Calculated properties

Calculations on Co on Ag's site in Ag2CdSiS4 (space group I-42m) with the study of a defect (r²SCAN, against HSE06's band edges) yield an energy of formation of the defect with the Fermi energy at the gap centre, in the growth limit that favours it of 0.68 eV.
With DFT (r2SCAN), we obtain for KHg2-type SrAl$_2$ an energy cost of the most favourable interchange of two atoms of different species of 3.39 eV.